Computed values

Crystal & Symmetry & System & Theory & Remark & Magnetic moment per atom [Bohr magnetons per atom] & lab value \\
\hline
Mn5FePt2Ni8 intermetallic & P-1 & -3% biaxial strain in the (001) plane & DFT (PBEsol) & doubtful & 0.80 & - \\
MgMnRhPt intermetallic & F-43m & - & rMS-RPBEl & - & 1.13 & - \\
W2Mo5Co intermetallic & Pmmm & - & DFT (PBEsol) & - & 0.19 & - \\
iron cobalt selenide Fe4CoSe8 & C2/m & - & HSE06 hybrid DFT & - & 1.00 & - \\
lutetium iron oxide Lu2FeO4 & I4/mmm & on the lattice of La2FeO4 & DFT (PBEsol) & - & 0.44 & - \\
ruthenium gold fluoride RuAuF6 & P-31c & - & BEEF-vdW & - & 0.38 & - \\
BaMn2Ge2 & I4/mmm & spins ferromagnetic & rVV10 & - & 0.83 & - \\
MnMo5 intermetallic & Cmmm & - & HSE06 hybrid DFT & not the ground state & 0.50 & - \\
gadolinium gold silicide GdAu6Si2 & P4/mmm & - & DFT (PBEsol) & - & 0.77 & - \\
manganese(III) bromide & R-3 & spins alternating (0001) planes & r²SCAN+rVV10 & - & 0.00 & - \\
barium uranium manganese oxide Ba2UMnO6 & Fm-3m & - & DFT (PBEsol) & - & 0.50 & - \\
TiCo3 & R-3m & on the lattice of WCo3 & DFT (PBEsol) & - & 0.66 & - \\
V3Mn5Co3Zn intermetallic & P3m1 & on the lattice of Nb3Mn5Co3Zn & DFT (PBEsol) & doubtful & 0.13 & - \\
hafnium molybdenum tin selenide HfMoSn2Se8 & C2/m & -2.25% biaxial strain in the (010) plane, other dimensions held & HSE06 hybrid DFT & - & 0.16 & - \\
RuCu4Ni4 intermetallic & I4/mmm & - & r²SCAN+rVV10 & - & 0.49 & - \\
Mn3As & Cmcm & - & MS-PBEl & not the ground state & 2.75 & - \\
FeNi4Zn3 intermetallic & P4/mmm & - & r²SCAN-L & - & 0.45 & - \\
PtCo3Ni intermetallic & R3m & +1.5% uniaxial strain along [010], other dimensions held & HSE06 hybrid DFT & doubtful: the cell isn't fully relaxed & 1.57 & - \\
MoRu2Ni intermetallic & P4/mmm & on the lattice of NbRu2Ni & BEEF-vdW & - & 0.00 & - \\
yttrium manganese iron germanide YMnFeGe2 & I-4m2 & +1.5% biaxial strain in the (001) plane, other dimensions held & DFT (PBEsol) & - & 0.57 & - \\
GdCuF6 & R-3m & - & MS-PBEl & - & 1.12 & - \\
magnesium molybdenum indium oxide Mg2MoInO6 & R3 & +2% biaxial strain in the (0001) plane, other dimensions held & SCAN & - & 0.10 & - \\
C6H14Cl4CoSb2 & P21/c & - & rVV10 & - & 0.11 & - \\
Ni2Co3 intermetallic & I4/mmm & - & PBEsol+SOC & - & 1.22 & Co0.6Ni0.4 (alloy, Fm-3m): saturation moment per atom 1.33 μB \\